Computed values

| Compound | Space group | System | Theory | Result |
|---|---|---|---|---|
| cubic Fe4HfMo | No. 216 | - | TM | DOS near E_F (about ±0.4 eV) 1.226 states/eV per atom; spin polarization near E_F 14.47 %; largest on-site spin moment 1.959 μB |
| tetragonal Ba2Pd4Sn3Sr | No. 115 | neutral Pd-site vacancy (V_Pd) (site 2 of 3), 30-atom cell | r2SCAN+D3(BJ)-ATM | DOS near E_F (about ±0.4 eV) 0.584 states/eV per atom |
| PdNb2S6 | C2/m | - | rVV10 | DOS near E_F (about ±0.4 eV) 0.174 states/eV per atom |
| cubic AuIr2Te4 | No. 227 | neutral Te-site vacancy (V_Te), 56-atom cell | optB86b-vdW | DOS near E_F (about ±0.4 eV) 0.380 states/eV per atom |